barium scandium oxide (Ba$_2$ScO$_4$) [I4/mmm, tetragonal] by DFT-r2SCAN → cell volume per atom 16.6 A^3/atom
Ga$_2$TeSe$_4$ [I4/m, tetragonal], Cl$_{\mathrm{Se}}$ center by r2SCAN+rVV10 with HSE06 band edges (remark: further charges may be stable) → (-/+) thermodynamic transition level above the valence band edge 1.39 eV, (-/+) thermodynamic transition level below the conduction band edge 0.81 eV